r2SCAN predicts that Ni3O2 [Cmcm] has a ρ of 6.608 g cm⁻³, a mean NN distance of 1.946 Å, an a-axis lattice constant of 2.761 Å, a unit-cell edge length b of 9.959 Å, a c-axis length of 7.607 Å and a d$_{avg}$ (O site to first-shell neighbours) of 2.244 Å.